Simulation summary

We ran RPBE//rev-vdW-DF2 on the bond scission of adsorbed SiH2 that gives SiH* and H* on ruthenium (10-15) (remark: the top lies below the separated reactants or products) and found that its forward barrier E_a,fwd, referenced to the adsorbed reactant is -0.02 eV.